Computed values

crystal & system & theory & distance between Se and its 3 nearest Al neighbours [angstrom] & stretching force constant between selenium and each of its 3 nearest aluminum atoms [eV/Å²] & distance between Se and its 4th closest Al neighbour [angstrom] & Se–Al stretching force constant for the 4th nearest Al atom [eV/Å²] \\
\hline
w-AlN & selenium-for-nitrogen substitution, charge state +1 & PBEsol & 2.26 & 11.2 & 2.34 & 7.3 \\